SrMg₂Hg₂ [I4/mmm, tetragonal], +2.4% biaxial strain in the (100) plane
functional: HISS
cell volume per atom: 26.8 A^3/atom

Rb₂SnPo₂ [Ibam, orthorhombic]
functional: optB88-vdW
cell volume per atom: 47.9 A^3/atom

carbon subsulfide [Cmce, orthorhombic]
functional: rev-vdW-DF2
cell volume per atom: 20.5 A^3/atom

LaSmRh₄Si₄ [Cmmm, orthorhombic], -0.5% biaxial strain in the (010) plane
functional: CHGNet 0.3.0 (machine-learned potential)
cell volume per atom: 17.3 A^3/atom

alpha-USrO₄
functional: GGA-PBEsol
cell volume per atom: 13.5 A^3/atom

carbon disulfide [P4₂/mnm, tetragonal], at 0.5 GPa
functional: DFT-LDA
cell volume per atom: 21.5 A^3/atom

CuWS4 [P2/c]
functional: PET-MAD-S 1.6 (machine-learned potential)
cell volume per atom: 18.1 A^3/atom

Hf₂TiSiC₄ [P3m1, trigonal], P3m1 order with 20% unlike pairs
functional: GGA-PBEsol
cell volume per atom: 13.6 A^3/atom

LiMgNiPb [F4̄3m, cubic]
functional: MACE-MPA-0 (machine-learned potential)
cell volume per atom: 16.6 A^3/atom

PbOsF₆ [R3̄m, rhombohedral]
functional: SevenNet-0 (machine-learned potential)
cell volume per atom: 14.5 A^3/atom

B₄AlP₃As₂ [Imm2, orthorhombic]
functional: r²SCAN
cell volume per atom: 14.1 A^3/atom

CdI2-type hafnium diselenide
functional: r2SCAN+D3(BJ)
cell volume per atom: 25.1 A^3/atom